Simulation summary

Ba2PbO4(112) (I4/mmm) with a Co2Si(001) (Pnma) overlayer by r²SCAN+rVV10 with HSE06 band edges (remark: this method failed a lab check: a barrier's change between two metals on one substrate) → n-type Schottky barrier height -0.157 eV, p-type Schottky barrier height 2.57 eV
C2/m TiO(201) on F-43m CdS(110) by r²SCAN+rVV10 (remark: this method failed a lab check: work of separation) → work of separation per unit area 1.76 J m⁻²
Ba2ZrO4(001) (I4/mmm) deposited on GaSb(110) (F-43m) by r²SCAN+rVV10 → work of separation per unit area 0.269 J m⁻², shortest interatomic distance across the interface 3.56 angstrom, interfacial dipole -0.456 eV
SrTiO3(110) (Pm-3m) with a Pd(110) (Fm-3m) overlayer, fit 2 by r²SCAN+rVV10 with HSE06 band edges (remark: this method failed a lab check: a barrier's change between two metals on one substrate) → n-type Schottky barrier height 0.695 eV, p-type Schottky barrier height 2.64 eV
2D heterostructure ZrNI/WSe2 by HSE06 with r²SCAN's spin-orbit shift → calculated energy gap of WSe2 1.72 eV, calculated energy gap of ZrNI 1.17 eV
PdS(110) (P4_2/m) covered by SnO2(100) (P4_2/mnm), fit 2 by r²SCAN+rVV10 with HSE06 band edges → valence band lineup (SnO2 measured from PdS) -1.53 eV, conduction band lineup (SnO2 measured from PdS) 0.437 eV
InSb(100) (F-43m) deposited on AgInO2(01-12) (R-3m) by r²SCAN+rVV10 → work of separation per unit area 0.868 J m⁻², shortest interatomic distance across the interface 2.15 angstrom, interfacial dipole -0.148 eV
1L HfS2/MoSi2(110) interface by r²SCAN+rVV10 → unrelaxed work of separation W_sep 0.767 J m⁻², interlayer distance 2.79 angstrom, contact work function 4.17 eV, change in E_vac after adding the 2D layer 0.882 eV
F-43m AlSb(111)B on P63/mmc MoSe2(0001) by r²SCAN+rVV10 → work of separation per unit area 0.404 J m⁻², shortest interatomic distance across the interface 2.51 angstrom, interfacial dipole 0.357 eV
Ag(110) (Fm-3m) deposited on GdNbO4(010) (C2/c) by r²SCAN+rVV10 → shortest interatomic distance across the interface 2.34 angstrom, interfacial dipole 0.402 eV
Pm-3m LaSn3(110) on Fd-3m MgAl2O4(110) by r²SCAN+rVV10 with HSE06 band edges (remark: this method failed a lab check: a barrier's change between two metals on one substrate) → n-type Schottky barrier height 2.92 eV, p-type Schottky barrier height 4.35 eV
ScVO4(101) (I4_1/amd) covered by InSe(0001) (P6_3/mmc), fit 2 by r²SCAN+rVV10 with HSE06 band edges → valence band lineup (InSe measured from ScVO4) 1.58 eV, conduction band lineup (InSe measured from ScVO4) -1.44 eV
Mg(0001) (P6_3/mmc) deposited on AlGa3N4(010) (Cm) [wurtzite (11-20)] by r²SCAN+rVV10 (remark: this method failed a lab check: work of separation) → work of separation per unit area 1.57 J m⁻²
Cmcm Hf3AlN(001) on Fd-3m C(111) by r²SCAN+rVV10 with HSE06 band edges (remark: this method failed a lab check: a barrier's change between two metals on one substrate) → n-type Schottky barrier height 4.07 eV, p-type Schottky barrier height 1.23 eV
MgTe2O5(001) (Pbcn) deposited on BaSnO3(110) (Pm-3m) by r²SCAN+rVV10 → work of separation per unit area 0.623 J m⁻², shortest interatomic distance across the interface 2.04 angstrom, interfacial dipole -1.17 eV
L12 hafnium trialuminide by r2SCAN → modulus of rigidity 74 GPa, E 182 GPa
Sr2NBr(10-14) (R-3m) covered by HfS2(0001) (P-3m1) by r²SCAN+rVV10 with HSE06 band edges → valence band lineup (HfS2 measured from Sr2NBr) -1.01 eV, conduction band lineup (HfS2 measured from Sr2NBr) -2.04 eV
MgO(100) (Fm-3m) covered by Si(100) (Fd-3m) by r²SCAN+rVV10 with HSE06 band edges → valence band lineup (Si measured from MgO) 3.17 eV, conduction band lineup (Si measured from MgO) -2.41 eV
Al(111) (Fm-3m) deposited on TaNi2(110) (I4/mmm), fit 4 by r²SCAN+rVV10 → work of separation per unit area 3.64 J m⁻², shortest interatomic distance across the interface 2.31 angstrom, work function difference (Al minus TaNi2) -0.669 eV
RbErS2(10-14) (R-3m) covered by InF3(01-12) (R-3c) by r²SCAN+rVV10 with HSE06 band edges (remark: 4f levels left out) → valence band lineup (InF3 measured from RbErS2) -5.90 eV, conduction band lineup (InF3 measured from RbErS2) -2.62 eV
Pd2Si(10-10) (P-62m) deposited on YSb(100) (Fm-3m) by r²SCAN+rVV10 → work of separation per unit area 1.77 J m⁻², shortest interatomic distance across the interface 2.65 angstrom, work function difference (Pd2Si minus YSb) 0.667 eV
AgSbF6(100) (Ia-3) covered by CaSe(100) (Fm-3m) by r²SCAN+rVV10 with HSE06 band edges → valence band lineup (CaSe measured from AgSbF6) 2.97 eV, conduction band lineup (CaSe measured from AgSbF6) 2.48 eV
ScPt(110) (Pm-3m) deposited on CuAlS2(101) (I-42d) by r²SCAN+rVV10 → shortest interatomic distance across the interface 2.40 angstrom, interfacial dipole -1.18 eV
Pb(111) on MgO(110) (rock salt structure) by r²SCAN+rVV10 with HSE06 band edges → n-type Schottky barrier height 2.99 eV